Computed values

a free-standing (001) film of 6 cation layers cut from polar orthorhombic (Pca21) ZrO2, polar axis c, 1×2 cell, with 2 × (OH⁻ added on the positive face and H⁺ added on the negative face), doped with 1 Hf for Zr per 53 Å² cell, dopants in the outermost cation layer at the polarization's positive face by one-shot HSE06 on r2SCAN+rVV10 orbitals and geometries (remark: the same calculation in r2SCAN+rVV10 missed its lab check) -> segregation energy from the film's middle (negative if favorable) 0.003 eV per Hf
the reaction Zr(Cp)* → Zr* + (Cp)* on Al-terminated D023-ZrAl3(110) by optB88-vdW//rev-vdW-DF2 (remark: the same calculation in rev-vdW-DF2 missed its lab check) -> forward activation barrier from the adsorbed reactant 2.50 eV
O vacancy near where Al₂O₃ meets the cation-terminated (001) face of In₀.₅Ga₀.₅As, 2.0 Å into the amorphous Al2O3 from interface 1, the upper cation-terminated (001) face of In0.5Ga0.5As against Al2O3, total charge 0, reaction: the O vacancy + H2 → 2 H on its cations by DFT-r2SCAN (remark: one path at one site in one model; not checked against measurements) -> IS energy referenced to the separated reactants, neutral site and gas-phase H₂ 0.00 eV, transition-state energy relative to the isolated neutral site and gas-phase H₂ 0.66 eV, energy change from the isolated neutral site and gaseous H₂ to the final state -1.13 eV
pristine bixbyite-type In₂O₃(111), F atom (bonded to Mo, and to In of the surface; one of 2 alike) of intact adsorbed MoF6, coverage 0.56 per nm² by r2SCAN ΔSCF on r2SCAN+rVV10 geometries (remark: not checked against measurements; partly dissociated, with a bond stretched by over 18%; at best metastable, as a reacted form is lower; a bond of the surface opens) -> F 1s core-electron binding energy shift (ΔCEBE) relative to F bound to Mo in an isolated MoF₆ molecule -4.06 eV, F 1s BE shift, initial-state part (reference: F bonded to Mo in gas-phase MoF₆) -2.90 eV, final-state contribution to the F 1s core-level shift relative to F bonded to Mo in gas-phase MoF₆ -1.16 eV
H-terminated Si(001)-(2×1) except at the reaction site, reaction SiH2I2(g) → SiH2I* + I* (dissociative adsorption) at neighbouring atoms of two dimers in one row (bare Si and bare Si), 2.36 nm² cell by r2SCAN+rVV10 -> ΔZPE‡ (transition state minus adsorbed state) -0.01 eV, zero-point vibrational energy (ZPVE) correction to the TS energy, relative to the separated reactants 0.00 eV, zero-point energy correction to the adsorption energy before reaction 0.00 eV, ZPE contribution to the overall reaction energy, from the separated reactants to the product 0.03 eV
wurtzite AlN in P63mc, Ca on Al's site next to Zr on Al's site, charge +1, spin 1/2, about C1 symmetry, nucleus: Zr with 4 N at 1.99 to 2.07 Å, part of the defect, 4.73 Å from the atom with the most spin by DD-PBE0 on HSE06 geometries (remark: the isotropic part is numerically unsure by about 3 MHz; the isotropic part lacks core polarization) -> ⁹¹Zr isotropic hyperfine coupling constant 0.08 MHz
amorphous Al₂O₃ with 7.2 F atoms/nm², Si atom (bonded to H and 3 C) of intact adsorbed SiHMe3, coverage 0.90 per nm² by HSE06 ΔSCF on r2SCAN+rVV10 geometries (remark: its lab check passed, but had no case like this; one small patch, and a learned potential made the glass; the surface is metastable, as it has a lower form) -> E_B(Si 2p3/2) (adsorbate-free surface E_vac = 0, calibrated to one experimental line) 107.04 eV
SiH₂Cl₂ adsorbed on the clean Au(111) surface, coverage 0.86 per nm², intact by r2SCAN+rVV10 (remark: the real surface's reconstruction is left out) -> nearest nonbonded approach of adsorbate H to surface Au 2.51 Å, maximum change in Si–H bond length upon adsorption 0.011 Å, maximum change in Si–Cl bond length upon adsorption 0.006 Å
non-crystalline In-Zn oxide of metal composition In:Zn = 1:3, O atom (bonded to 1 In and 3 Zn; 2.95 Å from the defect) at two interstitial H from a split H2 (charge 0; as one H on metal and a hydroxyl; the metals nearest to either H are Zn at 1.6 Å, Zn at 1.7 Å, Zn at 2.5 Å, Zn at 2.5 Å and In at 2.7 Å) by HSE06 on r2SCAN geometries (remark: such values missed their lab check; a learned potential made the glass; includes a lasting rearrangement of the glass) -> NQCC C_Q for ¹⁷O 2.92 MHz
hexagonal 2H-MoSe₂ (P63/mmc) with Mo sites 4.17% occupied by Mn (6.7×10²⁰ dopants/cm³), bulk layered crystal, periodic array of neutral dopants, at the undoped r2SCAN+rVV10 lattice, site symmetry mm2, no spin-orbit coupling by TASK on r2SCAN+rVV10 geometries (remark: not checked against measurements; another form is close in energy, and other methods may prefer it; one dopant per cell can't show mixed charge states) -> free carriers per dopant in the host bands 0.00
structurally rearranged amorphous SiO₂ carrying free OH groups after adsorbing 0.7 HF molecules per square nanometer, 1.45 nm² cell by rev-vdW-DF2//r2SCAN+rVV10 (remark: a rebuilt layer, which a real surface needn't reach; one patch of a glass that a learned potential made) -> vacuum level shift relative to the unmodified surface, referenced to the electrostatic potential deep in the slab 0.08 eV
the reaction CH3OH* → CH3* + OH* on Hf/N-terminated HfN(100) by RPBE//rev-vdW-DF2 (remark: not checked against measurements) -> energy of reaction with all species adsorbed separately -2.29 eV
HfAl₂O₅ (amorphous), reaction Al-O + H2 → Al-H + H-O of one molecule with one Al-O bond, at one 1.79 Å bond picked as typical, with the attacked Al bonded to 4 O, and the leaving O to 2 Al and 2 Hf at angles of 107°, 109° and 110° to the bond by transition-state theory on r2SCAN+rVV10 (remark: not checked against measurements; a learned potential made the glass; other bonds change too; may be several orders of magnitude too high; the search is unsure in glasses with a metal; the attacked bond doesn't fully break; no tunnelling or back reaction) -> lg k at 25 °C (rate constant k in s⁻¹, reactant molecule already beside the bond) -4.4, log₁₀ of the pseudo-first-order rate constant per bond in s⁻¹, in equilibrium with gas at 1 bar and 25 °C -41.2
α-quartz GeO2 in P3121, Al on Ge's site next to interstitial H, charge 0, C1 symmetry, atom: the defect's H, with 1 O as neighbours by DFT-r2SCAN -> H...O separation to the closest acceptor toward which the O-H bond is directed 2.1 Å, oxygen–oxygen distance from the donor to the closest acceptor that its O–H bond points towards 3.08 Å, O–H···O bond angle for the closest acceptor that O–H points towards 178 deg
4H-silicon carbide, H substituting for C (H_C), 4H polytype, quasi-cubic (k) C site, charge -1, H relaxed off the site, no free-carrier scattering, 1e20 defects/cm³, averaged over directions by r2SCAN + T-matrix and Boltzmann transport (remark: this method missed its lab check on dopants that give free carriers; the defect's scattering is probably a little low; rough, as a distortion around the defect is nearly unstable) -> lattice thermal conductivity (T = 300 K, boundary mean free path Λ_b = 20 nm) 23.1 W m⁻¹ K⁻¹, lattice thermal conductivity (T = 300 K, boundary mean free path Λ_b = 100 nm) 43.8 W m⁻¹ K⁻¹, lattice thermal conductivity (T = 300 K, boundary mean free path Λ_b = 1000 nm) 61.6 W m⁻¹ K⁻¹
As vacancy near the HfO₂/In-terminated InAs(001) interface, 1.9 Å into the InAs from interface 1, the upper cation-terminated (001) face of InAs against HfO2, at a site bonded to 4 In by HISS (remark: one site in one model; a metastable level in HSE06; not converged with the cell's size; the same calculation in HSE06 missed its lab check) -> trap energy E_T − E_V for the +2/+1 transition, with respect to the InAs valence band 0.22 eV